Calculated properties

At the HSE06 + one-dimensional multiphonon theory level, Zn-site Ru in wurtzite OZn (space group P6₃mc) (total spin moment of 0 μB in the +2 charge state and 1 μB in the +1 charge state, with a metastable structure in the +1 charge state) (remark: a lower electronic state was found; from an extrapolated curve; other routes probably dominate; such values missed their lab check badly, and real capture can be far faster) shows a σ_n (direct multiphonon, 300 K, q = +2) of 2.6e-15 cm², a σ_n (direct multiphonon, 150 K, q = +2) of 3.6e-15 cm², a σ_n (direct multiphonon, 450 K, q = +2) of 2e-15 cm², an electron capture coefficient C_n at room temperature by direct multiphonon capture, initial charge state +2 of 6e-08 cm³/s and an E_a of the electron capture cross section around 300 K, defect initially in charge state +2 of -0.01 eV.

At the HSE06-D3(BJ)//r2SCAN+rVV10 level, the etch step (*O)2SiF(OH) + HF(g) + NH3(g) → (*O)2SiF2 + H2O(g) + NH3(g) (HF replacing OH, with NH3 as the proton's relay) on a-SiO₂ with 4.1 OH/nm² (site with one Si atom initially bonded to one F (1.59 Å) and three O (1.59, 1.61, 1.63 Å), 1.45 nm² surface cell) (remark: r2SCAN+rVV10 missed its lab check on barriers; a higher saddle may lie on the way; a lower path may exist; one patch of a glass that a learned potential made; one site of one small amorphous model; the products lie above the transition state; the reference surface relaxed to a lower form; the saddle covers only a later part of the step; the surface is metastable, as it has a lower form) shows an activation energy from the adsorbed state of 0.67 eV, a saddle-point energy relative to the separated reactants of -0.82 eV and an effective barrier including desorption, defined as the largest rise from any state to a later state of 1.32 eV.